Calculated properties

Formula	Case	Theory	Remark	Result
single O atom inserted into amorphous Al₆₀Ti₄₀	one simulation cell, energetically preferred site, four Ti atoms at 1.96, 1.96, 1.98 and 1.99 Å, ZPE neglected	PBEsol on rescaled r²SCAN geometries	not checked against measurements; a learned potential made the glass	dissolution energy per atom from gaseous triplet O₂ at the most stable site -4.74 eV
an extra O atom in amorphous Ta50Si20N30	in one cell, at the most stable site, with nearby atoms Ta 2.04, Ta 2.12, Ta 2.13, Ta 2.16 Å away, without zero-point energy	DFT-r2SCAN	not checked against measurements; a learned potential made the glass	dissolution energy per atom from gaseous triplet O₂ at the most stable site -3.64 eV
single O atom inserted into amorphous W₃₆Si₁₄N₅₀	avg. over cells, w/o ZPE	RPBE on rescaled r²SCAN geometries	not checked against measurements; a learned potential made the glass	dissolution energy per atom from gaseous triplet O₂ at the most stable site -3.43 eV
an extra Cl atom in amorphous Ti35Si22N43	in one cell, at the most stable site, with nearby atoms Ti 2.47, Ti 2.51, N 2.54, Ti 2.57, Ti 2.65, N 2.78, Ti 3.04 Å away, without zero-point energy	RPBE on rescaled r²SCAN geometries	not checked against measurements; the glass itself settled at a site, which makes this unsure; a most stable site has a host atom moved to another place, and a lower one may have been missed; a learned potential made the glass	energy change per atom on dissolving from Cl₂ gas into the most stable site -0.45 eV
single N atom inserted into amorphous Ti₃₇Al₂₇C₃₆	in one cell, at the most stable site, with nearby atoms Al 1.92, Al 1.93, Ti 2.13, Ti 2.15, Ti 2.20 Å away, without zero-point energy	PBEsol on rescaled r²SCAN geometries	not checked against measurements; a learned potential made the glass	energy change per atom on dissolving from N₂ gas into the most stable site -1.72 eV
single C atom inserted into amorphous Ta₃₆Si₁₄N₅₀	in one cell, at the most stable site, with nearby atoms Si 1.94, Si 1.95, Ta 2.12, Ta 2.15, Ta 2.47 Å away, without zero-point energy	RPBE on rescaled r²SCAN geometries	not checked against measurements; a learned potential made the glass	solution energy at the most stable site (per atom, from diamond) 0.13 eV
an extra C atom in amorphous TaN	in one cell, at the most stable site, with nearby atoms Ta 2.11, Ta 2.16, Ta 2.16, Ta 2.19, Ta 2.27, Ta 2.31 Å away, without zero-point energy	RPBE on rescaled r²SCAN geometries	not checked against measurements; a most stable site has a host atom moved to another place, and a lower one may have been missed; a learned potential made the glass	solution energy at the most stable site (per atom, from diamond) -0.54 eV
an extra N atom in amorphous WN	in one cell, at the most stable site, with nearby atoms W 2.00, W 2.05, W 2.06, W 2.15 Å away, without zero-point energy	PBEsol on rescaled r²SCAN geometries	not checked against measurements; a learned potential made the glass	energy change per atom on dissolving from N₂ gas into the most stable site -0.62 eV
an extra H atom in amorphous WN	in one cell, at the most stable site, with nearby atoms N 1.03, N 2.32, N 2.38 Å away, without zero-point energy	PBEsol on rescaled r²SCAN geometries	not checked against measurements; a learned potential made the glass	energy change per atom on dissolving from H₂ gas into the most stable site -0.43 eV
single F atom inserted into amorphous TiN	energetically most favourable site in one cell, with titanium neighbours 2.06, 2.12 and 2.20 Å away, ZPVE omitted	RPBE on rescaled r²SCAN geometries	not checked against measurements; a learned potential made the glass	energy change per atom on dissolving from F₂ gas into the most stable site -3.42 eV
an extra H atom in amorphous Ta2N	in one cell, at the most stable site, with nearby atoms Ta 1.90, Ta 2.04, Ta 2.05 Å away, without zero-point energy	DFT-r2SCAN	not checked against measurements; a learned potential made the glass	energy change per atom on dissolving from H₂ gas into the most stable site -0.66 eV
an extra O atom in amorphous Ti42Si8N50	in one cell, at the most stable site, with nearby atoms Ti 1.97, Ti 2.01, Ti 2.14, Ti 2.20 Å away, without zero-point energy	RPBE on rescaled r²SCAN geometries	not checked against measurements; a learned potential made the glass	dissolution energy per atom from gaseous triplet O₂ at the most stable site -3.86 eV
single Cl atom inserted into amorphous Ta₂N	in one cell, at the most stable site, with nearby atoms Ta 2.40, Ta 2.63, Ta 2.81, Ta 2.83, Ta 2.87, Ta 2.89 Å away, without zero-point energy	RPBE on rescaled r²SCAN geometries	not checked against measurements; a most stable site has a host atom moved to another place, and a lower one may have been missed; a learned potential made the glass	energy change per atom on dissolving from Cl₂ gas into the most stable site -0.07 eV
single N atom inserted into amorphous TaN	in one cell, at the most stable site, with nearby atoms Ta 2.07, Ta 2.08, Ta 2.10, Ta 2.16, Ta 2.23 Å away, without zero-point energy	PBEsol on rescaled r²SCAN geometries	not checked against measurements; a learned potential made the glass	energy change per atom on dissolving from N₂ gas into the most stable site -2.09 eV
single F atom inserted into amorphous Ti₃₅Si₂₂N₄₃	in one cell, at the most stable site, with nearby atoms Ti 1.99, Ti 2.10, N 2.69 Å away, without zero-point energy	PBEsol on rescaled r²SCAN geometries	not checked against measurements; a learned potential made the glass	energy change per atom on dissolving from F₂ gas into the most stable site -4.33 eV
single F atom inserted into amorphous Mo₂C	one simulation cell, energetically preferred site, four Mo atoms at 2.11, 2.12, 2.19 and 2.26 Å, ZPE neglected	RPBE on rescaled r²SCAN geometries	not checked against measurements; a learned potential made the glass	energy change per atom on dissolving from F₂ gas into the most stable site -1.34 eV
single B atom inserted into amorphous Ta₂N	in one cell, at the most stable site, with nearby atoms Ta 2.24, Ta 2.25, Ta 2.27, Ta 2.42, Ta 2.43, Ta 2.51, Ta 2.78 Å away, without zero-point energy	PBEsol on rescaled r²SCAN geometries	not checked against measurements; a learned potential made the glass	solution energy at the most stable site (per atom, from α-rhombohedral B) -1.72 eV
single F atom inserted into amorphous MoN	energetically most favourable site in one cell, with molybdenum neighbours 2.08, 2.22 and 2.40 Å away, ZPVE omitted	DFT-r2SCAN	not checked against measurements; a most stable site has a host atom moved to another place, and a lower one may have been missed; a learned potential made the glass	energy change per atom on dissolving from F₂ gas into the most stable site -3.56 eV
single F atom inserted into amorphous TaN	avg. over cells, w/o ZPE	DFT-r2SCAN	not checked against measurements; a learned potential made the glass	energy change per atom on dissolving from F₂ gas into the most stable site -4.07 eV
single H atom inserted into amorphous Ni₅₀Zr₅₀	one simulation cell, energetically preferred site, four Zr atoms at 2.03, 2.05, 2.11 and 2.12 Å, ZPE neglected	PBEsol on rescaled r²SCAN geometries	the same calculation in r2SCAN missed its lab check on diffusion barriers; the glass itself settled at a site, which makes this unsure; a learned potential made the glass	energy change per atom on dissolving from H₂ gas into the most stable site -0.95 eV
an extra F atom in amorphous TiSi	in one cell, at the most stable site, with nearby atoms Ti 2.05, Ti 2.15, Ti 2.16, Ti 2.24 Å away, without zero-point energy	RPBE on rescaled r²SCAN geometries	not checked against measurements; a learned potential made the glass	energy change per atom on dissolving from F₂ gas into the most stable site -2.68 eV
single F atom inserted into amorphous W₂N	in one cell, at the most stable site, with nearby atoms W 2.22, W 2.26, N 2.42, N 2.47, N 2.52, W 2.58 Å away, without zero-point energy	RPBE on rescaled r²SCAN geometries	not checked against measurements; the glass itself settled at a site, which makes this unsure; a most stable site has a host atom moved to another place, and a lower one may have been missed; a learned potential made the glass	energy change per atom on dissolving from F₂ gas into the most stable site -2.33 eV
an extra O atom in amorphous WSi2	in one cell, at the most stable site, with nearby atoms Si 1.70, Si 1.75, Si 1.91 Å away, without zero-point energy	DFT-r2SCAN	not checked against measurements; a learned potential made the glass	dissolution energy per atom from gaseous triplet O₂ at the most stable site -2.99 eV
an extra H atom in amorphous Ti35Si22N43	in one cell, at the most stable site, with nearby atoms Ti 1.84, Ti 1.84, Ti 1.93 Å away, without zero-point energy	RPBE on rescaled r²SCAN geometries	not checked against measurements; a learned potential made the glass	energy change per atom on dissolving from H₂ gas into the most stable site -0.06 eV